| crystal | symmetry | system | functional | remark | result |
|---|---|---|---|---|---|
| monoclinic Mg5Al2 | #12 | - | LDA | - | average DOS within approximately ±0.4 eV of the Fermi level 0.357 states/eV per atom |
| monoclinic Hf3NbS8 | #10 | - | PBEsol | - | average DOS within approximately ±0.4 eV of the Fermi level 0.240 states/eV per atom |
| TiHfCN | R-3m | B substituting for C, 12.5% B | optB88-vdW | - | average DOS within approximately ±0.4 eV of the Fermi level 0.316 states/eV per atom |
| HfZr2N3 | P-6m2 | - | PBE | - | average DOS within approximately ±0.4 eV of the Fermi level 0.255 states/eV per atom |
| BiNb2SbS4 | P-3m1 | - | PBEsol | doubtful | average DOS within approximately ±0.4 eV of the Fermi level 0.271 states/eV per atom |
| hcp Sc | #194 | - | revPBE | - | average DOS within approximately ±0.4 eV of the Fermi level 1.699 states/eV per atom |
| 1T-LiTiS2 | P-3m1 | - | PBEsol | - | average DOS within approximately ±0.4 eV of the Fermi level 0.445 states/eV per atom |
| trigonal TiVMo6N8 | #164 | - | r2SCAN | - | average DOS within approximately ±0.4 eV of the Fermi level 0.456 states/eV per atom |
| trigonal Co3Ni4Cu3 | #156 | Pd incorporated on the Ni sublattice (site 3 of 4), 25% Pd substitution | r2SCAN+rVV10 | - | average DOS within approximately ±0.4 eV of the Fermi level 0.782 states/eV per atom; DOS spin polarization near E_F -58.47 %; total magnetization of the cell 7.625 Bohr magnetons; maximum spin magnetic moment on a single atom 2.033 Bohr magnetons |
| cubic Li2NaHg | #225 | - | revTPSS | - | average DOS within approximately ±0.4 eV of the Fermi level 0.446 states/eV per atom |
| orthorhombic Hf3Co2Si3 | #63 | - | LDA | - | average DOS within approximately ±0.4 eV of the Fermi level 0.729 states/eV per atom |
| HfZr7C8 | C2/m | - | PBE | - | average DOS within approximately ±0.4 eV of the Fermi level 0.160 states/eV per atom |
| trigonal Si6CGe5 | #156 | - | PBE | - | average DOS within approximately ±0.4 eV of the Fermi level 0.077 states/eV per atom |
| SrMn2P2 | P-3m1 | neutral P vacancy, 30-atom cell | PBEsol | - | average DOS within approximately ±0.4 eV of the Fermi level 0.770 states/eV per atom; DOS spin polarization near E_F -3.25 %; total magnetization of the cell 24.04 Bohr magnetons; maximum spin magnetic moment on a single atom 2.484 Bohr magnetons |
| rhombohedral Si2CGe | #160 | P incorporated on the Si sublattice (next to 1 Ge and 3 Si), 1 out of 14 | GFN1-xTB (tight binding) | - | average DOS within approximately ±0.4 eV of the Fermi level 0.164 states/eV per atom |
| NbTi3O8 | P2/m | neutral O vacancy (site 1 of 4), 24-atom cell | GFN1-xTB (tight binding) | - | average DOS within approximately ±0.4 eV of the Fermi level 0.568 states/eV per atom |
| trigonal HfTaAlC | #164 | neutral Al-on-Ta antisite defect, cell size N_atoms = 32 | TPSS | - | average DOS within approximately ±0.4 eV of the Fermi level 0.335 states/eV per atom |
| tetragonal TiTaNb2C4 | #99 | vanadium incorporated on the Nb sublattice (site 2 of 2), 1 out of 8 | r2SCAN | - | average DOS within approximately ±0.4 eV of the Fermi level 0.332 states/eV per atom |
| Ru3Cu3Al2 | R-3m | neutral Ru-on-Al antisite, 32-atom cell | LDA | - | average DOS within approximately ±0.4 eV of the Fermi level 0.737 states/eV per atom |
| tetragonal Pt5InP | #123 | neutral In-on-P antisite defect, cell size N_atoms = 28 | PBE | - | average DOS within approximately ±0.4 eV of the Fermi level 0.285 states/eV per atom |
| monoclinic Si2Ge3C7 | #8 | - | LDA | - | average DOS within approximately ±0.4 eV of the Fermi level 0.130 states/eV per atom |
| orthorhombic NbRuCuAl | #47 | neutral vacancy on the Ru sublattice, cell size N_atoms = 32 | r2SCAN | - | average DOS within approximately ±0.4 eV of the Fermi level 0.549 states/eV per atom |
| rhombohedral Mg2AuZnSn2 | #160 | Pb incorporated on the Mg sublattice (4-fold site), 1 out of 8 | PBEsol | - | average DOS within approximately ±0.4 eV of the Fermi level 0.291 states/eV per atom |
| cubic NiSe2 | #205 | - | PBEsol | - | average DOS within approximately ±0.4 eV of the Fermi level 0.590 states/eV per atom |